First-principles data

Cu2 Hf1 Mn1 S4 (#14) / r2SCAN+rVV10 / density: 5.76 g/cm³ / energy above competing phases: 11 meV/atom / cohesive energy: 4.87 eV/atom
silver sulfide (#63) / r2SCAN meta-GGA / density: 6.73 g/cm³ / energy above competing phases: -46 meV/atom / cohesive energy: 3.02 eV/atom [observed: Ag2S (P21/c): cohesive energy = 3.03 eV per atom (heats of formation); Ag2S (acanthite, P21/c): density = 7.2 g/cm³ (printed as specific gravity)]